DFT results

## carbon interstitial near the heterointerface of an amorphous SiO$_{2}$ film on amorphous InGaZnO$_{4}$, depth 1.4 Å in amorphous InGaZnO$_{4}$ measured from interface 2, bonds to 1 Ga and 2 O in the +2 charge state and to 2 O and 1 Zn in the 0 state
HSE06 results
remark: one site in one model; this method missed its lab check
isotropic In-115 hyperfine coupling of the atom with the most spin (charge state +1): 3132.2 MHz